Calculated properties

IrNi2CuPtAl5 in Cm, No. 8 by PBEsol => mean distance from Cu to its 10 nearest neighbours 2.568 Å, mean distance from Pt to its 10 nearest neighbours 2.603 Å